Calculated properties

With ωB97X-D3(BJ), we obtain for the reactant complex of the gas-phase ligand exchange Si(CH3)3(N(CH3)2) + BH3 → SiH(CH3)2(N(CH3)2) + BH2CH3 (singlet) an entropy at 298 K and 1 bar relative to the separated reactants of -174.9 J/(mol K), a N-B distance (additional bond between the two reactants) of 1.64 Å, a N-B Mayer bond order (additional bond between the two reactants) of 0.69 and a total Hirshfeld charge on the first reactant's atoms of 0.39 e.

Calculations on an In atom (bonded to 5 O; to 4 O without the defect; 3.71 Å from the defect) at an O vacancy holding one H (charge -1; as H on metal; the missing O was bonded to 2 In and 1 Ga; nearest metals In at 1.4 Å, In at 1.9 Å, Ga at 2.2 Å, In at 3.4 Å and In at 3.4 Å) in amorphous indium gallium oxide with an atomic In:Ga ratio of 2:1 with DFT (r2SCAN) (remark: such values missed their lab check, which had only other elements; a learned potential made the glass; metals trap two of the electrons, and in HSE06 such forms are almost never as stable as charge +1) yield a quadrupole coupling C_Q of ¹¹⁵In of 226 MHz and a field-gradient asymmetry η of 0.56.

With r2SCAN-D4//ωB97X-D3(BJ), we obtain for dissociative electron attachment to gas-phase H3PO3 yielding H⁻ and PO(OH)2 (parent molecule: phosphonic acid) (remark: not checked against measurements) a thermochemical threshold energy at 0 K of 3.02 eV.

Calculations on a Hf atom (bonded to 3 N and 5 C) of intact adsorbed HfCp(NMe2)3 on bare Rh(111) slab (surface coverage 1.01 nm⁻²) with r2SCAN on r2SCAN+rVV10 geometries yield a Bader charge of Hf (ground state) of 2.18 e, a Bader charge of Hf (with the core hole, counting its charge) of 1.94 e and an adsorbate's gain of Bader electrons with the core hole (which overstates the charge transfer) of 0.98.

Calculations on the gas-phase ion-pair formation e⁻ + Hf(OMe)4(NCMe) → Hf(OMe)3(NCMe)⁺ + OCH3⁻ + e⁻ (NCMe: acetonitrile) with B2GP-PLYP-D3(BJ)//ωB97X-D3(BJ) (remark: not checked against measurements) yield a thermochemical threshold energy at 0 K of 7.36 eV.

Calculations on an O atom (neighbours Ga at 1.83 Å (which has 4 O), Ga at 1.84 Å (4 O), In at 2.25 Å (6 O); 2.84 Å from the defect) at interstitial H (charge -1; as H on metal; nearest metals In at 1.7 Å, Zn at 2.5 Å, Ga at 2.7 Å, Ga at 2.7 Å and Ga at 3.6 Å) in a-InGaZnO4 obtained at a quenching rate of 3 K ps⁻¹ with DFT (r2SCAN) (remark: not checked against measurements; a learned potential made the glass; usually not the lowest form at this charge; includes a lasting rearrangement of the glass; without the cell's charged background, about 0.2 eV higher per unit of positive charge; with the core hole its sign may differ) yield an initial-state O 1s binding-energy shift (relative to its element's mean in the defect-free film) of -0.69 eV and an initial-state O 1s binding-energy shift (relative to the same atom without the defect) of -1.13 eV.

Calculations on the vacancy-F pair (V_La–F_O) in A-type lanthana (global-minimum configuration found for each charge state) with DFT (r2SCAN) (remark: one charge would lose its carrier to a band; not checked against measurements) yield a transition level above valence band (-3/-4) of 4.47 eV, a pressure coefficient of the transition level's height above the valence band (-3/-4) of 19 meV/GPa and a pressure coefficient of the transition level's depth below the conduction band (-3/-4) of -18 meV/GPa.

Calculations on a rearranged form of amorphous Si3N4 with F and NH, after replacing 0.9 N per nm² by 3 F each (lateral cell area of 1.16 nm²) with r2SCAN+rVV10 (remark: one patch of a glass that a learned potential made) yield a mean Bader charge before the modification (surface Si bonded to 1 F of the added atoms) of 3.19 e, a mean Bader charge after the modification (surface Si bonded to 1 F of the added atoms) of 3.26 e, a mean length of the intact back bonds to N before the modification (surface Si bonded to 1 F of the added atoms) of 1.741 Å and a mean length of the intact back bonds to N after the modification (surface Si bonded to 1 F of the added atoms) of 1.724 Å.

Calculations on H transfer to the surface (SiH3Cl* → SiH2Cl* + H*) on the Si-terminated (112) slab of tetragonal MoSi2 with a preadsorbed O layer of 12.1 atoms nm⁻² (simulation cell of 1.24 nm² in the surface plane) with harmonic transition-state theory on RPBE//rev-vdW-DF2 (remark: the surface itself rearranges; the layer has a lower arrangement that the search missed; may include a further rebuilding of the surface) yield a log10 of the forward rate constant in s⁻¹ (200 °C) of -1.7, a log10 of the forward rate constant in s⁻¹ (300 °C) of 0.8, a log10 of the forward rate constant in s⁻¹ (400 °C) of 2.5 and a log10 of the backward rate constant in s⁻¹ (300 °C, per site at unit coverages) of 1.1.

Calculations on the reaction NiCp(NO)(g) + 2 SiH3N(CH3)2(g) → NiSi2(s) + CpH(g) + 2 CH3NCH2(g) + 7/2 H2(g) + NO(g) with r2SCAN+rVV10//rev-vdW-DF2 (remark: this method missed its lab check, putting depositions too far uphill) yield an electronic reaction energy of 2.67 eV, a reaction free energy with each gas at 1 bar (200 °C) of -0.51 eV, a reaction free energy with each gas at 1 bar (300 °C) of -1.08 eV and a reaction free energy with each gas at 1 bar (400 °C) of -1.65 eV.

Calculations on CF4 adsorbed at the bare (110) facet of NiAl (coverage 1.08 × 10¹⁴ cm⁻², molecular state) with r2SCAN+rVV10 yield a net Bader charge on the adsorbate of -0.04 e and a work function change on adsorption of -0.07 eV.

Calculations on thermal ALD of Al3Ti on Al-terminated Al3Ti(110) from TiCpCl3, then AlI3, then H2 (doses: 10 Pa for 2 s then 100 Pa for 10 s then 100 Pa for 10 s, with 5 s purges) with a mean-field microkinetic model on r2SCAN+rVV10//rev-vdW-DF2 (worse than guessing on published processes) (remark: this model missed its lab check; the model has no sink for the precursor's carbon, so any that stays limits growth; no growth of Al3Ti, with solid TiC favoured; that may be false, as this functional puts deposition too far uphill; not yet steady) yield a net Al growth per cycle (200 °C) of 0.00 atoms/nm² and a net Ti growth per cycle (200 °C) of 0.00 atoms/nm².

With hybrid DFT (HSE06), we obtain for a Ge2Si≡Si• center near the interface of HfO2/SiO2 with Si0.75Ge0.25(001) coherently strained to Si (0.6 Å inside Si0.75Ge0.25 from its lower (001) interface with SiO2 (interface 4)) (remark: one site in one model; this method missed its lab check) an isotropic Si-29 hyperfine coupling of the atom with the most spin (charge state 0) of -297.1 MHz.

With TASK, we obtain for a stack of HfO2/nitrided SiO2 on Si(001) (interface 3, the second interface of SiO2 with HfO2) (remark: one small model of the interface; the same calculation in HSE06 missed its lab check) a valence band offset (VBM of amorphous SiO2 less that of amorphous HfO2) of -0.60 eV and a conduction band offset (CBM of amorphous HfO2 less that of amorphous SiO2) of -2.58 eV.

With r2SCAN+rVV10, we obtain for wurtzite ZnO doped with 4.17% Be on the cation sites (zero external stress, random alloy modelled by one Zn46Be2O48 SQS) a volume per cation site of 22.90 Å³, a c/a ratio of 1.613 and a mean internal parameter u of 0.3792.

Calculations on the reaction N-AlMe(OiPr)* + NH3 + NH3 → N-Al(NH2)(OiPr)* + CH4 + NH3 (co-reactant's ligand exchange; following N-H* + AlMe2(OiPr) → N-AlMe(OiPr)* + CH4; the grafted Al is bonded to one N and one NH2 of the surface) on AlN(10-10) with NH2 on every surface Al and H on every surface N, one per atom (0.93 nm² slab cell) with r2SCAN+rVV10 (remark: this method missed its lab check on barriers; a higher saddle may lie on the way; the saddle covers only a later part of the step) yield an activation barrier (from the adsorbed state) of 2.35 eV, a transition-state energy (relative to the separated reactants) of 1.44 eV, a reverse barrier (from the adsorbed products) of 2.38 eV and an overall barrier (largest rise from any state to a later one, desorption included) of 2.35 eV.

Calculations on electron-impact cracking of IrO2 gas to IrO⁺ + O + 2e⁻ with PBE0-D3(BJ)//ωB97X-D3(BJ) (remark: not checked against measurements; includes a large, rough spin-orbit shift) yield a thermochemical threshold energy at 0 K of 14.55 eV.

With HSE06 on r2SCAN geometries, we obtain for an O atom (bonded to 1 In and 2 Ga; 2.84 Å from the defect) at an O vacancy holding two H (charge 0; as two H on metals; the missing O was bonded to 4 Ga; nearest metals Ga at 1.6 Å, Ga at 2.1 Å, Ga at 2.3 Å, Ga at 2.3 Å and Ga at 3.2 Å) in amorphous indium gallium oxide with an atomic In:Ga ratio of 1:2 (remark: such values missed their lab check; a learned potential made the glass) a quadrupole coupling C_Q of ¹⁷O of 5.69 MHz.

With LDA on PBEsol geometries, we obtain for Ti lattice sites left vacant at random in titanium disilicide in Cmcm (6.1 defects per 100 lattice sites, i.e. 18% of the Ti sublattice) a density of states at the Fermi level of 0.33 states/(eV atom).

With r2SCAN+rVV10, we obtain for Mo-for-W substitution in a freestanding 2H-phase WSe2 monolayer (remark: not checked against measurements) a formation energy when neutral (from bcc Mo and bcc W) of -0.44 eV.

Calculations on Nb (single atom) / free-standing pristine 1L 1H-MoS2 with r2SCAN+rVV10 (remark: not checked against measurements; a trap on the path costs more to leave; assumes that the spin changes freely) yield a barrier to pass through the sheet from where it lands of 2.19 eV.

Calculations on the gas-phase reaction TiF2 → TiF + F with CCSD(T)//PBE0-D3(BJ) yield a bond dissociation enthalpy at 298 K of 631.9 kJ/mol.

With transition-state theory on optB88-vdW//r2SCAN+rVV10, we obtain for the reaction Hf(MeCp)2Me(OMe) → C14H19HfO* + H* (by C-H scission; Hf(MeCp)2Me(OMe) = methoxo(methyl)bis(methylcyclopentadienyl)hafnium) at a full inhibitor layer of trimethoxy(propyl)silane (bound by Si(nPr)(OMe)3 → SiC6H15O3* + ½ H2; 1.9 per nm²) on bare Ru(0001) (1.57 nm² cell, gas at 10 Pa) (remark: not checked against measurements; a product has no bond to the surface, and might desorb; with estimated vibrations) a log10 of the reverse rate constant in s⁻¹ (250 °C) of 4.0.

With HISS, we obtain for a-InGaZnO (In:Ga:Zn = 1:3:2) with one O atom replaced by Cl (O position, pre-defect bond distances (Å): 1.85 (Ga), 2.06 (In), 2.12 (In), 2.47 (Zn), E_C − E_F = 0, ref. ½Cl2 and ½O2) (remark: a learned potential made the glass; not checked against measurements; one site in one model) a formation energy (charge +1) of 3.15 eV.

Calculations on the gas-phase reaction In(allyl)3 → In(allyl)2 + allyl with PBE0-D3(BJ) yield a shortest In-C distance to the leaving ligand in the reactant of 2.193 Å, a longest In-C distance to the leaving ligand in the reactant of 3.698 Å, a total Wiberg-Mayer bond order to the leaving ligand of 0.86, a relaxed force constant of the bond that breaks of 162 N/m, a Bader charge on the leaving ligand in the reactant of -0.40 e and an electronic dissociation energy to unrelaxed fragments of 247 kJ/mol.

Calculations on the reaction 4 RuAl(s) + Ru(acac)2(CO)2(g) → 2 Al2O3(s) + 5 Ru(s) + 17/2 C(s) + 7/2 CH4(g) (acac: acetylacetonate) with rev-vdW-DF2 (remark: this method missed its lab check, putting depositions too far uphill) yield an electronic reaction energy of -18.55 eV, a reaction free energy with each gas at 1 bar (200 °C) of -19.09 eV, a reaction free energy with each gas at 1 bar (300 °C) of -19.15 eV and a reaction free energy with each gas at 1 bar (400 °C) of -19.19 eV.

With HSE06-D3(BJ)//r2SCAN+rVV10, we obtain for the reaction SiH2Cl* → SiHCl* + H* (decomposition of an adsorbed fragment; the group's H moves to a surface Si atom that is three or more bonds from its site, and its Si atom bonds to a surface Si atom that is two bonds from its site) at the two atoms of one dimer (Si-SiH2Cl and Si-Cl) on otherwise clean Si(001)-2×1, with one Ge atom just under the site (2.36 nm² cell) (remark: r2SCAN+rVV10 missed its lab check on barriers; a bare dimer is flat rather than buckled in some state; a lower path may exist; a spin crossing wasn't calculated; its electronic state is in doubt) an activation barrier of 1.06 eV and a reverse barrier of 1.65 eV.

With rev-vdW-DF2, we obtain for decomposition of adsorbed CH3C(CH2)NC(CH3)N to adsorbed CH3C(CH2)N and adsorbed CH3CN on the Cu(111) surface a N-C distance in the transition state (breaking bond) of 2.08 Å, a magnitude of the transition state's imaginary frequency (rigid slab) of 252 cm-1, a net Bader charge on the adsorbate in the transition state of -0.91 e and a zero-point correction to the forward barrier of -0.11 eV.

Calculations on one CH4 molecule on free-standing monolayer h-BN with a ten-atom hole (two fused rings) whose 8 rim atoms each carry one H (the relaxed defect's two sides differ, and one is called the upper) with HSE06-D3(BJ) on r2SCAN+rVV10 geometries (remark: r2SCAN+rVV10 missed its lab check on the few such cases measured; partly strain, at r2SCAN+rVV10's lattice constant) yield an energy relative to the free gas (at the transition state for passing through) of 0.47 eV and a barrier to pass through the sheet from its physisorption well on the upper side of 0.58 eV.

With PBEsol on rescaled RPBE geometries, we obtain for the H interstitial (H_i) in cobalt in Fm-3m (ferromagnetic state, in equilibrium with H2 at 1 bar, provided no compound precipitates) a log10 of the solubility in H atoms per host atom (400 °C) of -2.5 and a log10 of the solubility in H atoms per host atom (800 °C) of -2.8.

Calculations on gaseous TiCp2(NEt2)2 with PBE0-D3(BJ) yield a shortest Ti-C distance (centre to ligand) of 2.426 Å, a longest Ti-C distance (centre to ligand) of 2.498 Å, a Ti-N distance (centre to ligand) of 1.979 Å, an intrinsic atomic orbital charge on the central Ti of 1.27 e and a Bader charge on the central Ti of 1.96 e.

Calculations on substitutional Hf on the Al site (Hf_Al) in corundum (aluminum oxide) (global-minimum configuration found for each charge state) with DD-r2SCAN (remark: not checked against measurements) yield a relaxation volume (charge 0) of 11.3 Å³.